r2SCAN gives a P$_\text{B}$ center in B6 Ta1 Ti2 (P6/mmm) (1 in every 18 substituted) a density of states within about 0.4 eV of the Fermi level of 0.268 states/eV per atom.
BEEF-vdW gives Bi2 Ca1 O4 (Fdd2) a hole mass (harmonic mean over directions) of 0.693 m_e.
HSE06 gives the (001) facet of Cu1 Ga1 Mg4 (C2/c) (t$_{film}$ = 7.2 Å) a theoretical band gap of 0.00 eV.
r2SCAN+SOC predicts that the (11$\bar{2}$0) facet of Al1 Ba1 Sr1 Zn1 (R3m) (t$_{film}$ = 4.5 Å) has a density of states within about 0.2 eV of the Fermi level of 1.015 states/eV per atom.